Computed values

formula; case; method; remark; result
a-InGaZnO4 at a low density of 5.24 g/cm³; "In atom (neighbours O at 2.12, 2.25, 2.26 and 2.38 Å; nearest metal Zn at 2.96 Å; 2.42 Å from the defect) with the most spin in its sphere at an O vacancy holding one H (charge 0; as H on metal; the missing O was bonded to 2 In and 2 Zn; nearest metals In at 2.1 Å, Zn at 2.4 Å, In at 2.4 Å, Zn at 2.6 Å and Ga at 4.1 Å)"; r²SCAN; "not checked against measurements; a learned potential made the glass; this method's Ga and In couplings were 30 to 70% too small in two measured radicals; the isotropic part lacks core polarization; this form is never the stable one in HSE06"; "isotropic ¹¹⁵In hyperfine coupling 5323 MHz; principal ¹¹⁵In hyperfine value (smallest in size) 5248 MHz; principal ¹¹⁵In hyperfine value (middle in size) 5253 MHz; principal ¹¹⁵In hyperfine value (largest in size) 5468 MHz"
amorphous In-Ga-Zn oxide (In:Ga:Zn = 5:1:6); "In atom (neighbours O at 2.01, 2.08, 2.19, 2.22 and 2.40 Å; nearest metal In at 3.11 Å; 6.75 Å from the defect) at an O vacancy (charge +1; the missing O was bonded to 2 In and 2 Zn; nearest metals In at 1.7 Å, In at 2.1 Å, Zn at 2.4 Å, Zn at 2.7 Å and Zn at 2.9 Å)"; HSE06 on r²SCAN geometries; "not checked against measurements; a learned potential made the glass; it may ionize in a larger cell; this method's Ga and In couplings were 30 to 70% too small in two measured radicals; the isotropic part lacks core polarization; this form is never the stable one in HSE06"; "isotropic ¹¹⁵In hyperfine coupling 31.9 MHz; principal ¹¹⁵In hyperfine value (smallest in size) 31.4 MHz; principal ¹¹⁵In hyperfine value (middle in size) 31.6 MHz; principal ¹¹⁵In hyperfine value (largest in size) 32.6 MHz"
a-In–Ga–Zn–O with cation ratio In:Ga:Zn = 2:1:2; metal with the most spin at an O vacancy (charge +1); r²SCAN; "not checked against measurements; a learned potential made the glass; this method's Ga and In couplings were 30 to 70% too small in two measured radicals; the isotropic part lacks core polarization; such forms are almost never the stable ones; most sites may ionize in a larger cell"; "isotropic ¹¹⁵In hyperfine coupling (mean over 7 sites where that is In) 3155 MHz; isotropic ¹¹⁵In hyperfine coupling (lowest of 7 sites where that is In) 1791 MHz; isotropic ¹¹⁵In hyperfine coupling (highest of 7 sites where that is In) 4689 MHz; scatter (1σ) of the isotropic ¹¹⁵In hyperfine coupling (over 7 sites where that is In) 924 MHz"
amorphous indium-zinc oxide (1:1 In:Zn); "In atom (neighbours O at 2.04, 2.07, 2.30 and 2.43 Å; nearest metal Zn at 2.80 Å; 1.98 Å from the defect) with the most spin in its sphere at an O vacancy (charge +1; the missing O was bonded to 1 In and 2 Zn; nearest metals Zn at 1.8 Å, In at 2.0 Å, Zn at 2.3 Å, Zn at 3.4 Å and Zn at 3.5 Å)"; LAK on r²SCAN geometries; "not checked against measurements; a learned potential made the glass; the isotropic part lacks core polarization; this form is never the stable one in HSE06"; "isotropic ¹¹⁵In hyperfine coupling 3148 MHz; principal ¹¹⁵In hyperfine value (smallest in size) 3050 MHz; principal ¹¹⁵In hyperfine value (middle in size) 3057 MHz; principal ¹¹⁵In hyperfine value (largest in size) 3338 MHz"